DFT results

[r2SCAN+rVV10] 8-formula-unit perovskite CaTiO3 cell containing 2 K substituted for Ca and 1 vacant O site, cell relaxed to zero stress, most favorable configuration found, in space group Pm, pseudocubic coordinate system with a ≤ b ≤ c (remark: not checked against measurements): a-axis lattice constant = 3.828 Å, lattice parameter b = 3.833 Å, lattice constant c = 3.842 Å, formula-unit volume = 56.37 Å3
[DFT-LDA] Ga- and V-codoped o-ZrO2 (Pca2₁), Ga at 3.12% and V at 3.12% of the cation sublattice, zero pressure, one Zr30GaVO64 SQS (remark: not checked against measurements): a-axis lattice constant = 5.221 Å, lattice constant b = 5.003 Å, c = 5.022 Å
[DFT-LDA] Al- and W-codoped o-HfO2 (Pca2₁), Al at 6.25% and W at 3.12% of the cation sublattice, zero pressure, one Hf29Al2WO64 SQS (remark: not checked against measurements): a-axis lattice constant = 5.181 Å, lattice constant b = 4.945 Å, c = 4.978 Å
[r2SCAN meta-GGA] B3 (zinc blende) Al0.67Sc0.33N with 8.33% of the anion sites substituted by As, zero pressure, one Al32Sc16N44As4 SQS (remark: not checked against measurements): a-axis lattice constant = 4.630 Å
[DFT-LDA] wurtzite GaN with Zn on 8.33% of the cation sites and Hf on 8.33% of the cation sites, (0001) film at +2% biaxial strain, one quasi-random Ga40Zn4Hf4N48 cell (remark: not checked against measurements): a-axis lattice constant = 3.257 Å, c = 5.087 Å
[DFT (PBEsol)] cubic (B1) GaN with 18.8% Mg on the cation sublattice and 6.25% compensating vacancies on the N sublattice, zero pressure, one Ga39Mg9N45 SQS (remark: not checked against measurements): a-axis lattice constant = 4.270 Å
[DFT-LDA] lanthanum-doped zinc blende Zn0.67Mg0.33O, 4.17% of cation sites, with vacancy compensation on 2.08% of cation sites, zero pressure, one Zn29Mg16La2O48 SQS (remark: not checked against measurements): a-axis lattice constant = 4.525 Å
[r2SCAN meta-GGA] oxygen-substituted layered hexagonal Al0.75Sc0.25N, held flat, with O on 6.25% of anion sites and charge-compensating vacancies on 2.08% of cation sites, in-plane lattice fixed to that of wurtzite (0001) at -2% biaxial strain, one Al35Sc12N45O3 special quasirandom structure (remark: not checked against measurements): a-axis lattice constant = 3.160 Å, c = 4.607 Å
[r2SCAN+rVV10] lithium and aluminum co-doped ZnO, rocksalt phase, at 16.7% and 16.7% of the cation sites, respectively, zero pressure, one Zn32Li8Al8O48 SQS (remark: not checked against measurements): a-axis lattice constant = 4.180 Å
[HSE06 hybrid DFT] Se-for-anion substituted Pca21 Hf0.5Zr0.5O2, 6.25% of the anion sites, zero pressure, one Hf16Zr16O60Se4 SQS (remark: not checked against measurements): a-axis lattice constant = 5.310 Å, lattice constant b = 5.177 Å, c = 5.118 Å
[r2SCAN+rVV10] Sc- and V-codoped o-HfO2 (Pca2₁), Sc at 6.25% and V at 6.25% of the cation sublattice, zero pressure, one Hf28Sc2V2O64 SQS (remark: not checked against measurements): a-axis lattice constant = 5.254 Å, lattice constant b = 4.993 Å, c = 5.037 Å
[HSE06 hybrid DFT] GaN (wurtzite), Cr content 4.17% of cation sites, zero pressure, one Ga46Cr2N48 SQS (remark: not checked against measurements): a-axis lattice constant = 3.191 Å, c = 5.168 Å
[r2SCAN+rVV10] superlattice of alternating (110) layers of perovskite SrTiO3 and CaTiO3, 3 and 1 cation planes in turn, stress-free, space group Pnc2, pseudocubic axes a ≤ b (remark: not checked against measurements): a-axis lattice constant = 3.870 Å, lattice parameter b = 3.870 Å, lattice constant c = 3.903 Å, formula-unit volume = 58.45 Å3, average bond angle at the anions bridging octahedra = 165.4 degrees
[r2SCAN+rVV10] polar orthorhombic (Pca21) ZrO2 with Ca on 6.25% of the cation sites and compensating vacancies on 3.12% of the O sites, (001) film at 0% biaxial strain, one quasi-random Zr30Ca2O62 cell (remark: not checked against measurements; the polar phase is strongly distorted): a-axis lattice constant = 5.221 Å, lattice constant b = 5.091 Å, c = 5.136 Å
[r2SCAN+rVV10] superlattice of alternating (001) layers of perovskite SrTiO3 and LaScO3, 1/1 SL, zero-stress cell, space group 7 (Pc), pseudocubic frame, a ≤ b (remark: not checked against measurements): a-axis lattice constant = 3.982 Å, lattice parameter b = 3.982 Å, lattice constant c = 3.970 Å, formula-unit volume = 62.96 Å3, average bond angle at the anions bridging octahedra = 158.1 degrees, maximum lattice angle deviation from 90° = 0.1 degrees
[DFT (PBEsol)] boron and yttrium co-doped AlN, rocksalt phase, at 4.17% and 4.17% of the cation sites, respectively, zero pressure, one Al44B2Y2N48 SQS (remark: not checked against measurements): a-axis lattice constant = 4.100 Å
[DFT (PBEsol)] layered hexagonal AlN co-doped with 8.33 cat% Mg and 8.33 cat% Si, held flat, in-plane lattice fixed to that of wurtzite (0001) at -1% biaxial strain, one Al40Mg4Si4N48 special quasirandom structure (remark: not checked against measurements): a-axis lattice constant = 3.087 Å, c = 4.468 Å